calcium lanthanum gallium silicide (CaLaGaSi) (Amm2, no. 38) was studied in hybrid DFT (HSE06), where its DOS within ~0.4 eV of E_F equals 0.365 states/eV per atom.
Within hybrid DFT (HSE06), vanadium tantalum tungsten germanide (V2TaWGe8) (P-1, no. 2) is found to have a DOS within ~0.4 eV of E_F of 0.273 states/eV per atom, an ω_max(Γ) of the simulation cell of 279.7 cm-1 and a ΔE_mix vs. C2/m VTaGe4 and C2/m VWGe4 of -0.032 meV per atom.
barium strontium ruthenium phosphide (BaSrRu4P4) (Cmmm, no. 65) was studied in hybrid DFT (HSE06), where its DOS within ~0.4 eV of E_F equals 0.245 states/eV per atom, its ω_max(Γ) of the simulation cell equals 423.8 cm-1 and its ΔE_mix vs. I4/mmm BaRu2P2 and I4/mmm SrRu2P2 equals 11.14 meV per atom.
Within DFT (PBEsol), Sc3SiTe2 (C2/m, no. 12) (remark: doubtful: it relaxed to a cell whose proportions differ from the given one's by over 8%) is found to have a DOS within ~0.4 eV of E_F of 0.403 states/eV per atom and an ω_max(Γ) of the simulation cell of 348.8 cm-1.
Within rev-vdW-DF2, Ba2Sr2InGa3Al4 (I4mm, no. 107) (applied [110]–[001] shear of +4.5%) is found to have a DOS within ~0.4 eV of E_F of 0.366 states/eV per atom.
Within DFT (LDA), Zr2Ti2SiGe (Imma, no. 74) is found to have a DOS within ~0.4 eV of E_F of 0.854 states/eV per atom.
Within DFT (r2SCAN), strontium platinum oxide (SrPt4O8) (R-3m, no. 166) (constrained to the SrNi4O8 lattice) is found to have a DOS within ~0.4 eV of E_F of 0.553 states/eV per atom.
LaCr2Si2C (P4/mmm, no. 123) was studied in hybrid DFT (HSE06), where its DOS within ~0.4 eV of E_F equals 0.346 states/eV per atom.
Y2Ir3Ga (R-3m) was studied in DFT (r2SCAN), where its DOS within ~0.4 eV of E_F equals 0.586 states/eV per atom.
Within hybrid DFT (HSE06), CoRh3Sn8 intermetallic (P422, no. 89) is found to have a DOS within ~0.4 eV of E_F of 0.308 states/eV per atom.
Within r2SCAN+SOC, La3Y3Hg3Mg2Al (Imm2, no. 44) is found to have a DOS within ~0.4 eV of E_F of 0.805 states/eV per atom.
Ti2W3S4Se6 (P3m1, no. 156) was studied in rVV10, where its DOS within ~0.4 eV of E_F equals 0.452 states/eV per atom, its polycrystalline shear modulus in the Voigt-Reuss-Hill approximation equals 27.94 GPa, its Hill Young's modulus E_H equals 69.46 GPa, its elastic modulus C11 equals 134.1 GPa, its elastic modulus C12 equals 17.91 GPa and its elastic modulus C13 equals 22.63 GPa.
barium gold silver arsenide (Ba2AuAgAs2) (Amm2, no. 38) was studied in rMS-RPBEl, where its DOS within ~0.4 eV of E_F equals 0.094 states/eV per atom.
Within hybrid DFT (HSE06), Y6SbO12 (R-3, no. 148) is found to have a DOS within ~0.4 eV of E_F of 0.438 states/eV per atom.
Within hybrid DFT (HSE06), HfScAu8Zn2 (P-1) is found to have a DOS within ~0.4 eV of E_F of 0.284 states/eV per atom and a ΔE_mix vs. C2/m HfAu4Zn and C2/m ScAu4Zn of -3.431 meV per atom.
Within r2SCAN+rVV10, HfZr2Ti3Nb3Pd3 (Cmm2, no. 35) is found to have a DOS within ~0.4 eV of E_F of 0.907 states/eV per atom and a ΔE_mix vs. P4mm HfTiNbPd and P4mm ZrTiNbPd of 0.467 meV per atom.